First-principles data

HfGeSi4N8 (F-43m) by DFT (PBEsol) -> calculated widest gap near the Fermi level 2.988 eV, calculated gap between filled and empty levels 2.988 eV
ordered NiGe0.5Si0.5 (No. 26) by DFT (PBE) -> energy of formation -0.38 eV/atom